Calculations on TbPO<sub>4</sub> in I4<sub>1</sub>/amd with DFT-PBE (remark: the highest of several in any direction) yield a LO phonon frequency at Γ of 1133 cm⁻¹. With revPBE, we obtain for CaWO<sub>4</sub> (calcium tungsten oxide) in I4<sub>1</sub>/a (remark: the highest of several in any direction) a LO phonon frequency at Γ of 862 cm⁻¹. Calculations on KNb<sub>3</sub>O<sub>8</sub> (potassium niobium oxide) in Cmcm with B3LYP (remark: the highest of several in any direction) yield a LO phonon frequency at Γ of 1006 cm⁻¹. With HSEsol, we obtain for LiYF4 in I41/a (remark: the highest of several in any direction) a LO phonon frequency at Γ of 589 cm⁻¹. With PBE+D3, we obtain for geikielite (MgTiO<sub>3</sub>) (remark: the highest of several in any direction) a LO phonon frequency at Γ of 794 cm⁻¹. With r²SCAN+D3, we obtain for LiV<sub>3</sub>O<sub>8</sub> (lithium vanadium oxide) in P2<sub>1</sub>/m (remark: the highest of several in any direction) a LO phonon frequency at Γ of 1069 cm⁻¹. With DFT-PBEsol, we obtain for corundum-type Mg<sub>4</sub>Ta<sub>2</sub>O<sub>9</sub> in P-3c1 (remark: the highest of several in any direction) a LO phonon frequency at Γ of 792 cm⁻¹. With PBE0, we obtain for wurtzite GaN in P63mc (remark: the highest of several in any direction) a LO phonon frequency at Γ of 755 cm⁻¹. As measured, GaN (P63mc) has a zone-centre LO phonon of 730 cm⁻¹. With HSE06+D3, we obtain for LaVO4 in P21/c (remark: the highest of several in any direction) a LO phonon frequency at Γ of 984 cm⁻¹. Calculations on Li<sub>3</sub>NiCoMnO<sub>6</sub> in C2 with HSE06+D3 (remark: the highest of several in any direction) yield a LO phonon frequency at Γ of 734 cm⁻¹. With PBE0, we obtain for LiNiPO4 in Pnma (remark: the highest of several in any direction) a LO phonon frequency at Γ of 1195 cm⁻¹. With HSE06+D3, we obtain for perovskite TbMnO<sub>3</sub> (remark: the highest of several in any direction) a LO phonon frequency at Γ of 751 cm⁻¹. With DFT (LDA), we obtain for Cs<sub>2</sub>HfF<sub>6</sub> (cesium hafnium fluoride) in P-3m1 (remark: the highest of several in any direction) a LO phonon frequency at Γ of 545 cm⁻¹. Calculations on RbClO<sub>3</sub> in R3m with DFT (LDA) (remark: the highest of several in any direction) yield a LO phonon frequency at Γ of 1019 cm⁻¹. Calculations on cubic spinel ZnGa<sub>2</sub>O<sub>4</sub> with r²SCAN0 (remark: the highest of several) yield a LO phonon frequency at Γ of 705 cm⁻¹. Calculations on ZnWO4 in P2/c with revPBE (remark: the highest of several in any direction) yield a LO phonon frequency at Γ of 853 cm⁻¹. With BEEF-vdW, we obtain for rock-salt EuSe (remark: the same as its TO mode, since it is a metal in this method) a LO phonon frequency at Γ of 120 cm⁻¹. When it is measured, the zone-centre LO phonon is 176 cm⁻¹ (cubic, 4.2 K, Raman scattering). Calculations on wurtzite CdS in P63mc with DFT-PBEsol (remark: the highest of several in any direction) yield a LO phonon frequency at Γ of 291 cm⁻¹. As measured, it has a zone-centre LO phonon of 305 cm⁻¹ (bulk value, Raman). Calculations on 1T-PtS<sub>2</sub> with B3LYP (remark: it relaxed far from the starting structure; the highest of several in any direction) yield a LO phonon frequency at Γ of 332 cm⁻¹. With DFT-HSE06, we obtain for anatase TiO2 in I41/amd (remark: the highest of several in any direction) a LO phonon frequency at Γ of 883 cm⁻¹. With r²SCAN+D4, we obtain for hausmannite (Mn<sub>3</sub>O<sub>4</sub>) (remark: the highest of several in any direction; with HSE06's ε∞) a LO phonon frequency at Γ of 710 cm⁻¹. Calculations on chalcopyrite AgGaS2 in I-42d with revPBE+D3 (remark: the highest of several in any direction) yield a LO phonon frequency at Γ of 393 cm⁻¹. With DFT (LDA), we obtain for B4 ZnO (remark: the highest of several in any direction) a LO phonon frequency at Γ of 559 cm⁻¹. In experiments on it, the zone-centre LO phonon is 574 cm⁻¹ (wurtzite, A1, bulk sample, Raman spectroscopy). Calculations on rutile MnF2 in P42/mnm with PBE+U (remark: the highest of several in any direction) yield a LO phonon frequency at Γ of 456 cm⁻¹. Calculations on zircon-type LuVO<sub>4</sub> in I4<sub>1</sub>/amd with DFT-r2SCAN (remark: the highest of several in any direction) yield a LO phonon frequency at Γ of 975 cm⁻¹. Calculations on tellurantimony (Sb<sub>2</sub>Te<sub>3</sub>) with DFT-r2SCAN (remark: the highest of several in any direction) yield a LO phonon frequency at Γ of 163 cm⁻¹. Calculations on 1T-ZrSe<sub>2</sub> with RPBE (remark: it relaxed far from the starting structure; the highest of several in any direction) yield a LO phonon frequency at Γ of 245 cm⁻¹. With r²SCAN+D3, we obtain for perovskite KCoF<sub>3</sub> in Pm-3m (remark: the highest of several; with PBEsol+U's ε∞) a LO phonon frequency at Γ of 528 cm⁻¹. With r²SCAN+rVV10, we obtain for 2H-SnS<sub>2</sub> (remark: the highest of several in any direction) a LO phonon frequency at Γ of 359 cm⁻¹. With r²SCAN+D4, we obtain for Sc3CrO6 in R-3 (remark: the highest of several in any direction; with HSE06's ε∞) a LO phonon frequency at Γ of 762 cm⁻¹. With DFT (LDA), we obtain for K2NiF4-type Sr<sub>2</sub>TiO<sub>4</sub> (remark: the highest of several in any direction) a LO phonon frequency at Γ of 754 cm⁻¹. Calculations on scheelite-type SrMoO<sub>4</sub> in I4<sub>1</sub>/a with DFT-r2SCAN (remark: the highest of several in any direction) yield a LO phonon frequency at Γ of 918 cm⁻¹.